[RPBE//r2SCAN+rVV10] otherwise clean GaAs(110) surface, reaction CH3* + H* → CH4(g) (recombinative desorption) at two bonded surface atoms (Ga-CH3 and Bi-H), cell cross-section 1.35 nm² parallel to the surface (remark: r2SCAN+rVV10 missed its lab check on barriers): barrier height = 0.82 eV, backward barrier from the adsorbed products = 2.01 eV
[ωB97M-V//r2SCAN+rVV10] α-AlF3(01-12) (CN = 5 site), ligand transfer F* + AlCl(CH3)2 → Cl* + AlF(CH3)2, which hands Cl to a top Al atom (originally bonded to 5 F; already with 2 Cl in place of as many F), simulation cell with a 1.92 nm² cross-section parallel to the surface (remark: r2SCAN+rVV10 missed its lab check on barriers; a higher saddle may lie on the way; a lower path may exist; other bonds change too; the barrier may be largely the molecule's release from another site): forward activation barrier starting from the adsorbed reactant = 1.80 eV, transition-state energy relative to the separated reactants = -0.39 eV, backward barrier from the adsorbed product state = 0.60 eV
[r2SCAN+rVV10] bare p(2×2)-reconstructed Si(100) with tilted dimers, reaction Zr(NEtMe)4 → Zr(NEtMe)3* + NEtMe* (dissociative adsorption), calculated in a cell of 1.18 square nanometers (remark: this method missed its lab check on barriers; a higher saddle may lie on the way; crowded by its periodic images; the saddle covers only a later part of the step): E(TS) − E(adsorbed reactants) = 1.40 eV, transition-state energy relative to the separated reactants = -2.92 eV
[HSE06-D3(BJ)//r2SCAN+rVV10] clean Ge(001)-2×1, reaction Si2H6(g) → Si2H5* + H* (dissociative adsorption; Si2H5 goes to the P atom and H to the Ge atom) at the two atoms of one dimer (bare Ge and bare P), 2.56 nm² cell (remark: r2SCAN+rVV10 missed its lab check on barriers; its electronic state is in doubt): surface reaction barrier from the adsorbed reactant, E_act = 0.42 eV, transition-state energy relative to the separated reactants = -0.29 eV, energetic span of the reaction path (largest rise from any state to a later one) = 0.42 eV
[HSE06-D3(BJ)//r2SCAN+rVV10] (110)-oriented germanium in which every top surface atom carries one H atom, etch step (*Ge)(*GeH)2Ge• + CF4(g) → (*Ge)(*GeH)2GeF + CF3(g) (the dangling bond taking F from CF4), computational cell spanning 1.36 nm² in the surface plane (remark: this method missed its lab check on barriers; semilocal DFT tends to lower or remove radicals' barriers): E(TS) − E(adsorbed reactants) = 1.74 eV, transition-state energy relative to the separated reactants = 1.62 eV, backward barrier from the surface-bound products = 1.03 eV, overall activation energy (maximum energy rise from any state to any later state, desorption included) = 1.74 eV
[r2SCAN+rVV10] InF3(01-12), ligand transfer F* + SiHCl(CH3)2 → H* + SiFCl(CH3)2, which hands H to a top In atom (originally bonded to 6 F), 1.17 nm² cell (remark: this method missed its lab check on barriers; other bonds change too): activation barrier from an intermediate = 0.38 eV, transition-state energy relative to the separated reactants = -0.25 eV, backward barrier from the adsorbed product state = 0.78 eV, overall energy barrier, desorption included (largest energy rise from any state to any later state) = 0.92 eV
[RPBE//r2SCAN+rVV10] clean InP(111)A-(2×2) surface, reaction GaCl3(g) → GaCl2* + Cl* (dissociative adsorption; GaCl2 goes to the P atom and Cl to the In atom) at two bonded surface atoms (bare In and bare P), cell cross-section 1.80 nm² parallel to the surface (remark: r2SCAN+rVV10 missed its lab check on barriers): surface reaction barrier from the adsorbed reactant, E_act = 0.20 eV, transition-state energy relative to the separated reactants = -0.80 eV
[r2SCAN+rVV10] Pt(111) clean surface, reaction WF6 → WF5* + F* (dissociative adsorption), cell cross-section 1.07 nm² parallel to the surface (remark: this method missed its lab check on barriers; a higher saddle may lie on the way; its electronic state is in doubt): surface reaction barrier from the adsorbed reactant, E_act = 0.95 eV, transition-state energy relative to the separated reactants = 0.51 eV, ΔE‡_rev = 0.07 eV, energetic span of the reaction path (largest rise from any state to a later one) = 0.95 eV
[ωB97M-V//r2SCAN+rVV10] bare amorphous HfO2, etch step Br2(g) → Br (on 1 Hf and 1 O) + Br (on 1 Hf) (Br2 breaking its Br-Br bond), 1.19 nm² cell (remark: not checked against measurements; a lower path may exist; one patch of a glass that a learned potential made): activation energy referenced to the starting configuration of the path = -0.13 eV, transition-state energy relative to the separated reactants = -0.87 eV, activation barrier in the reverse direction = 0.32 eV, effective barrier, defined as the largest rise from any state to a later state = 0.00 eV
[rev-vdW-DF2 on r2SCAN+rVV10 geometries] amorphous La2Si2O7, reaction Si-O + H2 → Si-H + H-O of one molecule with one Si-O bond, at one 1.63 Å bond picked as typical, with the attacked Si bonded to 4 O, and the leaving O to 1 Si and 2 La at angles of 103° and 134° to the bond (remark: barely checked against measurements; a learned potential made the glass; other bonds change too; probably about 0.2 eV too low, to judge by coupled cluster on molecules; the search is unsure in glasses with a metal; the highest of 2 saddles; includes the molecule's move from another atom, where it may react more easily): reaction barrier measured from the molecule's most stable state beside the bond = 2.06 eV
[r2SCAN+rVV10] H-covered 2×1 reconstruction of diamond(001), reaction Cl(g) + H* → HCl(g) (abstraction by a radical) at a surface C atom, cell cross-section 1.01 nm² parallel to the surface (remark: this method missed its lab check on barriers; no saddle was found): surface reaction barrier from the adsorbed reactant, E_act = 0.86 eV
[rev-vdW-DF2//r2SCAN+rVV10] RuAl(110) with a terrace F coverage of 1.0 nm⁻², etch step *RuF3 + *F → RuF4(g) (the Ru is an adatom, and takes F from the terrace), simulation cell with a 1.00 nm² cross-section parallel to the surface (remark: not checked against measurements; a higher saddle may lie on the way; its electronic state is in doubt; r2SCAN+rVV10's magnetism here may be an artefact): activation energy barrier = 1.15 eV, backward barrier from the adsorbed product state = 0.14 eV
[rev-vdW-DF2//r2SCAN+rVV10] hydroxyl-terminated α-Al2O3(0001), 15.3 bridging OH per nm², reaction O-H* + FeCp2 → O-Fe(C5H5)* + CpH (first ligand exchange), cell cross-section 1.37 nm² parallel to the surface (remark: r2SCAN+rVV10 missed its lab check on barriers; a spin crossing wasn't calculated; its electronic state is in doubt): surface reaction barrier from the adsorbed reactant, E_act = 3.99 eV, transition-state energy relative to the separated reactants = 3.34 eV, backward barrier from the adsorbed products = 1.55 eV, overall activation energy, largest rise from any state to a later one, with desorption included = 3.99 eV
[r2SCAN+rVV10] W(110) with a terrace Br density of 3.5 per nm², etch step *WBr4 + *Br → WBr5(g) (the W is an adatom, and takes Br from the terrace), simulation cell with a 1.13 nm² cross-section parallel to the surface (remark: not checked against measurements; a higher saddle may lie on the way; a structure isn't fully relaxed; other bonds change too; the saddle may be that of another motion): activation energy barrier = 1.12 eV, backward barrier from the adsorbed product state = 0.33 eV
[rev-vdW-DF2//r2SCAN+rVV10] amorphous SiO2 slab with an areal density of 4.1 OH per nm², etch step (*O)2SiF(OH) + HF(g) + NH3(g) → (*O)2SiF2 + H2O(g) + NH3(g) (HF replacing OH, with NH3 as the proton's relay), four-coordinate silicon site, initial bond distances 1.59 Å to fluorine and 1.59, 1.61 and 1.63 Å to oxygen, 1.45 nm² cell (remark: r2SCAN+rVV10 missed its lab check on barriers; a higher saddle may lie on the way; a lower path may exist; one patch of a glass that a learned potential made; one site of one small amorphous model; the products lie above the transition state; the reference surface relaxed to a lower form; the saddle covers only a later part of the step; the surface is metastable, as it has a lower form): forward activation barrier starting from the adsorbed reactant = 0.65 eV, transition-state energy relative to the separated reactants = -0.93 eV, overall energy barrier, desorption included (largest energy rise from any state to any later state) = 1.38 eV
[rev-vdW-DF2//r2SCAN+rVV10] amorphous Ta2O5 with 4.7×10¹⁴ OH/cm², reaction O-H* + AlCl3 → O-AlCl2* + HCl (first ligand exchange), cell cross-section 1.27 nm² parallel to the surface (remark: r2SCAN+rVV10 missed its lab check on barriers; a higher saddle may lie on the way; one patch of a glass that a learned potential made; other bonds change too): surface reaction barrier from the adsorbed reactant, E_act = 1.18 eV
[ωB97M-V//r2SCAN+rVV10] HfF4(100), ligand transfer F* + SiI4 → I* + SiFI3, which hands I to a top Hf atom (originally bonded to 6 F), 1.52 nm² cell (remark: r2SCAN+rVV10 missed its lab check on barriers): forward activation barrier starting from the adsorbed reactant = 0.89 eV, transition-state energy relative to the separated reactants = 0.16 eV, backward barrier from the adsorbed product state = 0.94 eV
[RPBE//r2SCAN+rVV10] amorphous Si3N4 surface terminated with 4.3 NH2 and 4.3 NH per nm², etch step (*N)3Si(NH2) + HCl(g) → (*N)3SiCl + NH3(g) (HCl replacing NH2), scission of the 1.73 Å bond at the Si with starting Si-N bonds of 1.73, 1.73, 1.79 and 1.79 Å, in-plane cell area 1.16 nm² (remark: r2SCAN+rVV10 missed its lab check on barriers; a higher saddle may lie on the way; a proton is already shared or passed in the adsorbed state; its edge-sharing tetrahedra may be unusually reactive; one patch of a glass that a learned potential made; one site of one small amorphous model; the saddle covers only a later part of the step; the surface is metastable, as it has a lower form): E(TS) − E(adsorbed reactants) = 1.12 eV
[PBE0-D3(BJ) on r2SCAN+rVV10 geometries] vitreous CaMgSi2O6, reaction Si-O + NH3 → Si-NH2 + H-O of one molecule with one Si-O bond, at one 1.62 Å bond picked for a low transition state, with the attacked Si bonded to 4 O, and the leaving O to 1 Si, 2 Mg and 1 Ca at angles of 77°, 96° and 147° to the bond (remark: barely checked against measurements; a learned potential made the glass; other bonds change too; probably about 0.2 eV too low, to judge by coupled cluster on molecules; the search is unsure in glasses with a metal; the highest of 3 saddles; includes the molecule's move from another atom, where it may react more easily; the attacked bond doesn't fully break): reaction barrier measured from the molecule's most stable state beside the bond = 1.55 eV
[RPBE//r2SCAN+rVV10] GaSb(110) (clean surface), etch step *GaBr + HBr(g) → *GaBr-Br + H (on 1 Sb), where Br is shared with Ga (HBr splitting its H-Br bond; once the site has reacted with 1 HBr), computational cell spanning 1.58 nm² in the surface plane (remark: not checked against measurements; a barrierless path may exist; a higher saddle may lie on the way; the molecule first splits at other atoms; the saddle covers only a later part of the step): kinetic barrier from the starting point of the reaction pathway = 0.69 eV, transition-state energy relative to the separated reactants = 0.13 eV
[r2SCAN+rVV10] clean InAs(001)-β2(2×4), reaction HCl(g) → Cl* + H* (dissociative adsorption) at the two atoms of one dimer (bare As and bare As), top-layer dimer, 2.96 nm² cell (remark: this method missed its lab check on barriers): surface reaction barrier from the adsorbed reactant, E_act = 1.05 eV, transition-state energy relative to the separated reactants = 0.69 eV, ΔE‡_rev = 0.20 eV
[rev-vdW-DF2//r2SCAN+rVV10] La2O3 (0001) (hexagonal, hydroxylated, 10.0 OH/nm²), reaction O-TaCl4* + H2O → O-TaCl3(OH)* + HCl (co-reactant's ligand exchange; following O-H* + TaCl5 → O-TaCl4* + HCl; the grafted Ta is bonded to two O of the surface; one surface proton has also moved), cell cross-section 1.20 nm² parallel to the surface (remark: r2SCAN+rVV10 missed its lab check on barriers; a lower path may exist; the saddle may be that of another motion): surface reaction barrier from the adsorbed reactant, E_act = 0.69 eV, transition-state energy relative to the separated reactants = 0.03 eV, reverse barrier (from the adsorbed state) = 0.80 eV, overall activation energy, largest rise from any state to a later one, with desorption included = 1.02 eV
[rev-vdW-DF2//r2SCAN+rVV10] fluorine-terminated m-ZrO2(-111) with a F surface density of 18.0 nm⁻², ligand transfer F* + SiCl4 → Cl* + SiFCl3, which hands Cl to a top Zr atom (originally bonded to 5 F and 3 O; already with 1 Cl in place of as many F), simulation cell with a 1.33 nm² cross-section parallel to the surface (remark: r2SCAN+rVV10 missed its lab check on barriers; a higher saddle may lie on the way; the starting surface has a lower form; the surface is metastable, as it has a lower form): forward activation barrier starting from the adsorbed reactant = 1.26 eV, transition-state energy relative to the separated reactants = 0.91 eV, backward barrier from the adsorbed product state = 0.53 eV
[r2SCAN+rVV10] β2(2×4) GaAs (001) slab with an otherwise bare surface, reaction C(CH3)3* → H* + CH2C(CH3)2(g) (β-hydride elimination; the group's β H atom goes to the As atom that bore the alkyl) at the two atoms of one dimer (As-C(CH3)3 and bare As), top-layer dimer, 2.55 nm² cell (remark: not checked against measurements; a higher saddle may lie on the way; a lower path may exist; other bonds change too; the saddle covers only part of the step; the surface rearranged as it relaxed): barrier height = 1.78 eV, backward barrier from the adsorbed products = 0.56 eV
[r2SCAN on r2SCAN+rVV10 geometries] vitreous InGaZnO4, reaction In-O + H2S → In-SH + H-O of one molecule with one In-O bond, one typical site: 2.12 Å bond, attacked In with 5 O neighbors, leaving O with 4 In neighbors, angles to the bond 90°, 99° and 117° (remark: barely checked against measurements; a learned potential made the glass; other bonds change too; probably about 0.2 eV too low, to judge by coupled cluster on molecules; the search is unsure in glasses with a metal; includes the molecule's move from another atom, where it may react more easily; the attacked bond doesn't fully break): reaction barrier measured from the molecule's most stable state beside the bond = 0.55 eV
[RPBE//r2SCAN+rVV10] Co(0001) clean surface, reaction SiCl4 → SiCl3* + Cl* (dissociative adsorption), cell cross-section 0.84 nm² parallel to the surface (remark: r2SCAN+rVV10 missed its lab check on barriers): surface reaction barrier from the adsorbed reactant, E_act = 0.99 eV, transition-state energy relative to the separated reactants = 1.42 eV, energetic span of the reaction path (largest rise from any state to a later one) = 1.42 eV
[r2SCAN+rVV10] amorphous form of GaF3, ligand transfer F* + Sn(acac)2 → acac* + SnF(acac), which hands acac to a top Ga atom (originally bonded to 5 F), simulation cell with a 1.39 nm² cross-section parallel to the surface (remark: this method missed its lab check on barriers; a lower path may exist; one site of one small amorphous model): forward activation barrier starting from the adsorbed reactant = 0.60 eV, transition-state energy relative to the separated reactants = -1.14 eV, backward barrier from the adsorbed product state = 1.17 eV
[rev-vdW-DF2//r2SCAN+rVV10] hydroxylated c-In2O3(111) (bixbyite) with 3.4 bridging OH per nm², etch step *In + *OH + HF(g) + HF(g) → *In-F + HF(g) + H2O(g) (HF turning OH into H2O, with a second HF as the proton's relay), computational cell spanning 1.78 nm² in the surface plane (remark: not checked against measurements; a barrierless path may exist; a higher saddle may lie on the way; the saddle covers only a later part of the step; the saddle may be that of another motion): kinetic barrier from the starting point of the reaction pathway = 0.09 eV, transition-state energy relative to the separated reactants = -1.98 eV
[HSE06-D3(BJ)//r2SCAN+rVV10] β-ZrF4(-111), ligand transfer F* + Hhfac → hfac* + HF, which hands hfac to a top Zr atom (originally bonded to 6 F), 1.80 nm² cell (remark: r2SCAN+rVV10 missed its lab check on barriers; the barrier may be largely the molecule's release from another site): forward activation barrier starting from the adsorbed reactant = 0.92 eV, transition-state energy relative to the separated reactants = 0.04 eV, backward barrier from the adsorbed product state = 0.11 eV, overall energy barrier, desorption included (largest energy rise from any state to any later state) = 0.92 eV
[r2SCAN+rVV10] Ta(110) with a terrace F density of 0.8 per nm², etch step *TaOF + *F → TaOF2(g) (the Ta is an adatom, and takes F from the terrace), simulation cell with a 1.23 nm² cross-section parallel to the surface (remark: not checked against measurements; a higher saddle may lie on the way): activation energy barrier = 0.68 eV
[r2SCAN+rVV10] bare TiN film surface, (100) orientation, reaction CCTBA → CO* + C11H10Co2O5* (dissociative adsorption), cell cross-section 1.16 nm² parallel to the surface (remark: this method missed its lab check on barriers): surface reaction barrier from the adsorbed reactant, E_act = 0.88 eV, transition-state energy relative to the separated reactants = -1.98 eV, ΔE‡_rev = 0.77 eV, energetic span of the reaction path (largest rise from any state to a later one) = 0.88 eV
[r2SCAN+rVV10] wurtzite-structure ZnO(10-10) fluorinated with 11.9 F/nm², etch step *ZnF + *O + HF(g) + HF(g) → *ZnF-F + *O-H + HF(g), where F is shared with Zn and Zn (HF splitting its H-F bond over ZnF and O, with a second HF as the proton's relay), Zn site with starting neighbours O 1.88 Å, O 1.93 Å, O 1.99 Å, F 2.05 Å, cell area 1.34 nm² (remark: not checked against measurements; a barrierless path may exist; a higher saddle may lie on the way; the saddle covers only a later part of the step; the saddle may be that of another motion; the surface is metastable, as it has a lower form): kinetic barrier from the starting point of the reaction pathway = 0.01 eV, transition-state energy relative to the separated reactants = -1.79 eV, overall activation energy (maximum energy rise from any state to any later state, desorption included) = 0.73 eV